First-principles data

gaseous As(tBu) (name: (tert-butyl)arsenic) was studied in ωB97X-D3(BJ), where its zero-point energy equals 3.309 eV.

Al(Me-amd) adsorbed on Ru(10-15) (Me-amd: N,N'-dimethylacetamidinate) was studied in rev-vdW-DF2, where its C-C bond length within the adsorbate equals 1.50 Å.

the aqueous oxidation of the Ge-Ge bond of GeH(GeH3)(OH)-GeH3 (a cluster model of germanium) by H2O2 (3 further explicit waters, etchant at 1 mol/L, multistep oxidation) was studied in ωB97M-V/SMD//B3LYP-D4 (remark: this method missed its lab check), where its electronic energy of the reactant complex relative to the separated reactants equals -36.9 kJ/mol, its electronic energy of the first transition state relative to the separated reactants (Ge-O forms and 2 H transfers) equals 62.2 kJ/mol, its electronic energy of the intermediate relative to the separated reactants (adduct) equals 42.6 kJ/mol, its electronic energy of the second transition state relative to the separated reactants (Ge-O forms, Ge-Ge breaks and O-O breaks) equals 97.6 kJ/mol and its electronic energy of the product complex relative to the separated reactants equals -417.0 kJ/mol.

Within transition-state theory on r²SCAN+rVV10, a single Cu adatom on bare NiSi(010), in the setting Pnma, whose b is the shortest axis (remark: this method missed its lab check on barriers; the adatom is metastable, as it's lower once it enters or rearranges the surface; the thin slab distorts; the surface is metastable, as it has a lower form) is found to have a rate per path of hopping in the second easiest direction (25 °C) of 5.8e-11 s⁻¹, a rate per path of hopping in the second easiest direction (100 °C) of 2.3e-06 s⁻¹, a rate per path of hopping in the second easiest direction (250 °C) of 0.42 s⁻¹ and a rate per path of hopping in the second easiest direction (400 °C) of 340 s⁻¹.

A surface Si atom (bonded to 3 Si, and to Zr of the adsorbate; 0.2 Å above the adsorbate-free surface's top heavy atom) beside the adsorbed product of the step Si-H* + Zr(NMe2)4 → Si-Zr(NMe2)3* + HNMe2 on dimerized Si(100) (2×1) with a monolayer of H, one on each dimer atom (surface coverage 0.85 nm⁻²) was studied in HSE06 ΔSCF on r²SCAN+rVV10 geometries (remark: its lab check passed, but had no case like this; the product may have lower forms), where its core-level Si 2p3/2 binding energy (from the vacuum level of the adsorbate-free surface, calibrated to one measured line) equals 103.55 eV and its core-level Si 2p3/2 binding-energy shift (relative to the substrate's own line) equals -0.36 eV.

GeH(GeH3)2–SiH3 + H2O (aqueous Ge–Si cleavage, SiGe cluster model) (extra explicit H2O: 3, medium: pure water, mechanism: direct with no adduct) was studied in PBE0-D3(BJ)/SMD//B3LYP-D4 (remark: this method missed its lab check; in ωB97M-V/SMD it lies below a neighboring minimum, so is no barrier from that side), where its Gibbs energy of the second transition state relative to the separated reactants (2 H transfers, 25 °C) equals 176.3 kJ/mol.

A Cl atom (bonded to 2 Zr of the surface) of reacted SiCl4 (split into Cl3Si (on O and Zr) and Cl (on Zr)) on clean m-ZrO2(-111) (surface coverage 0.75 nm⁻²) was studied in PBEsol ΔSCF on r²SCAN+rVV10 geometries (remark: its lab check passed, but had no case like this; other products may be lower), where its core-level Cl 2p3/2 binding energy (from the vacuum level of the adsorbate-free surface, calibrated to one measured line) equals 203.34 eV.

a single Rh adatom on a MoTe2 monolayer (prior to any reaction with the substrate) was studied in rev-vdW-DF2 (remark: the same calculation in r2SCAN+rVV10 missed its lab check), where its binding energy against the free atom (positive if bound) equals 3.37 eV.

Within r²SCAN-D4//ωB97X-D3(BJ), gaseous ZnHPh (name: hydrido(phenyl)zinc) (remark: not checked against measurements) is found to have a vertical ionization energy of 8.95 eV and an adiabatic ionization energy of 8.54 eV.

The reaction AlCl3(g) → AlCl2* + Cl* (dissociative adsorption; AlCl2 goes to the N atom and Cl to the Ga atom) at two top atoms that surface each other across a trough (bare Ga and bare N) on GaN(10-10) surface without adsorbates (slab model with a 1.32 nm² lateral cell) was studied in rev-vdW-DF2//r²SCAN+rVV10 (remark: not checked against measurements), where its adsorption energy before reaction (negative if bound) equals -3.05 eV and its reaction energy (from the separated reactants to the product) equals -2.95 eV.

The reaction O-H* + HfCl4 → O-HfCl3* + HCl (first ligand exchange) on Si0.5Ge0.5(100), with OH on each dimer's Si and H on its Ge, on alternate sides of the row (slab model with a 1.22 nm² lateral cell) was studied in ωB97M-V//r²SCAN+rVV10 (remark: not checked against measurements; one random arrangement of the alloy), where its adsorption energy before reaction (negative if bound) equals -1.34 eV, its reaction energy (from the separated reactants to the separated products) equals -0.45 eV, its reaction energy (from the separated reactants to the adsorbed products, before desorption) equals -0.90 eV and its desorption energy of the gaseous product equals 0.44 eV.

The reaction HfCp2Me2 → Hf(C5H5)2Me* + Me* (HfCp2Me2 = bis(cyclopentadienyl)dimethylhafnium) on bare W(110) (1.13 nm² cell) was studied in r²SCAN+rVV10, where its Bader charge of the reacting W atom at the transition state equals 0.10 e, its Bader charge of the reacting Hf atom at the transition state equals 1.88 e and its Bader charge of the reacting C atom at the transition state equals -0.56 e.

Within HSE06 on r²SCAN geometries, a Ga atom (bonded to 4 O at 1.83 to 1.89 Å) in amorphous InGaZnO_x (In/Ga/Zn molar ratio 1/3/2) (quenched, defect-free, sample ID 2) (remark: such values missed their lab check; a learned potential made the glass) is found to have a quadrupole coupling C_Q of ⁷¹Ga of 16.2 MHz.

an N dangling bond (backed by three Ga) with added H near the interface of SiO2 on the polar faces of GaN (N-face GaN(000-1)/SiO2, interface no. 2, 1.1 Å on the GaN side) was studied in r²SCAN (remark: one site in one model; a lower structure may be missing; not checked against measurements), where its passivation reaction energy (negative if exothermic) exchanging atoms with H2 molecules (Fermi level at mid-gap of GaN) equals -2.51 eV.

Within DD-r²SCAN, Ir on Hf's site in monoclinic HfO2 (P21/c) (net spin 3 μB at charge +2 and 2 μB at charge +1, in a metastable form at charge +1) (remark: the spin is unsure; such values missed their lab check) is found to have a relaxation energy (charge +2, from the geometry of charge +1) of 0.82 eV, a Huang Rhys factor (charge +2, from the geometry of charge +1) of 18, an effective phonon energy (charge +2, along the +2/+1 configuration coordinate) of 36 meV, a relaxation energy (charge +1, from the geometry of charge +2) of 0.89 eV, a Huang Rhys factor (charge +1, from the geometry of charge +2) of 20 and an effective phonon energy (charge +1, along the +2/+1 configuration coordinate) of 35 meV.

the reaction of adsorbed SiF with adsorbed H to form adsorbed HF and adsorbed Si on iridium (111) was studied in rev-vdW-DF2, where its F-Si distance in the transition state (breaking bond) equals 2.03 Å, its F-H distance in the transition state (forming bond) equals 1.09 Å, its magnitude of the transition state's imaginary frequency (rigid slab) equals 596 cm-1, its net Bader charge on the adsorbate in the transition state equals 1.12 e and its zero-point correction to the forward barrier equals -0.07 eV.

Within RPBE-D3//r²SCAN+rVV10, CO2 on fluorinated β-phase Ga2O3(010) with terminal and bridging F densities of 2.9 and 8.7 nm⁻² (molecularly adsorbed at 0.73 per nm²) (remark: not checked against measurements; the surface is metastable, as it has a lower form) is found to have an adsorption energy (negative if bound) of -0.25 eV.

the dissociation of adsorbed CH3CCH3 into adsorbed CH3CCH2 and H on the N/Ti-terminated TiN(100) surface was studied in optB88-vdW//rev-vdW-DF2 (remark: not checked against measurements), where its reaction energy (each species adsorbed separately) equals 0.20 eV.

Within HSE06 ΔSCF on r²SCAN geometries, a Zn atom (neighbours O at 2.01, 2.04, 2.05, 2.17 and 2.18 Å; nearest metal In at 2.98 Å) in amorphous InGaZnO_x (In/Ga/Zn molar ratio 10/1/1) (quenched, defect-free, sample ID 2) (remark: not checked against measurements; a learned potential made the glass) is found to have a core-level Zn 2p binding-energy shift (relative to its element's mean in the defect-free film) of 0.19 eV.

Within LDA, Ba-doped monoclinic Hf0.5Zr0.5O2 (P21/c) with Ba on 3.12% of cation sites and charge-compensating vacancies on 1.56% of O sites (polar-phase (001) in-plane lattice, ε∥ = 0%, this phase in its lowest-energy epitaxial orientation, single quasirandom Zr16Hf15BaO63 supercell) (remark: not checked against measurements) is found to have a mean static permittivity (at fixed strain) of 18.7, a static permittivity normal to the film (at fixed strain, with its long axis along the film's normal and its twofold axis in the film's plane) of 15.8, a mean optical permittivity of 5.16, a lowest principal static permittivity (at fixed strain) of 15.4, a middle principal static permittivity (at fixed strain) of 20.1 and a highest principal static permittivity (at fixed strain) of 20.6.

MoO2(NH3)Cl adsorbed on the Mo/N-terminated (001) surface of β-Mo2N was studied in RPBE//rev-vdW-DF2 (remark: the same calculation in rev-vdW-DF2 missed its lab check; some starts fell apart, so it may be short-lived), where its formation energy (against Mo(s), HCl(g), NH3(g), H2O(g) and H2(g)) equals -3.28 eV.

the reaction RhH(PF3)4(g) + AlI3(g) + H2(g) → RhAl(s) + 4 PF3(g) + 3 HI(g) was studied in CCSD(T) with measured sublimation enthalpies and rev-vdW-DF2's formation energy of the solid, where its reaction enthalpy at 298 K equals 2.59 eV.

Within HSE, GaN (wurtzite), Ca content 16.7% and Sn content 16.7% of cation sites (unstressed, disorder represented by a single Ga32Ca8Sn8N48 quasirandom cell) (remark: this method missed its lab check) is found to have a calculated band gap (counting any defect levels) of 1.59 eV.

gaseous Ir(OAc) (name: (acetato)iridium) was studied in ωB97M-V//ωB97X-D3(BJ) (remark: the singlet is spin-contaminated, so the true gap may differ much; a ground state's spin is unsure), where its electronic energy of the singlet relative to the triplet equals 0.08 eV.